At the r2SCAN meta-GGA level, Fe6CuInN2 (Fm-3m) shows a ρ of 7.93 g/cm3, an energy of cohesion of 4.36 eV/atom and a density of states at the Fermi level of 0.745 per eV per atom.
According to r2SCAN+rVV10, BiMgRh (F-43m) has a ρ of 8.80 g/cm3, an energy relative to competing phases of 45 meV per atom, an energy of cohesion of 3.72 eV/atom and a density of states at the Fermi level of 0.58 per eV per atom.
At the r2SCAN meta-GGA level, TlPd2Te3 (P-3m1) shows a ρ of 8.07 g/cm3, an energy relative to competing phases of -49 meV per atom, an energy of cohesion of 3.26 eV/atom and a density of states at the Fermi level of 0.06 per eV per atom.
According to r2SCAN+rVV10, half-Heusler TiPtSn (F-43m) has a ρ of 10.23 g/cm3, an energy relative to competing phases of -244 meV per atom and an energy of cohesion of 5.77 eV/atom.